DFT results

| crystal | symmetry | functional | remark | energy relative to the composition-weighted average of PbSe and PbTe in their Fm-3m forms [meV per atom] |
|---|---|---|---|---|
| Pb2TeSe | P4/mmm | PET-MAD-S 1.6 (machine-learned potential) | - | 36.66 |
| cubic ordered PbTe0.75Se0.25 | Pm-3m | PBE | doubtful: the cell and its end members may not have kept one structure | 22.76 |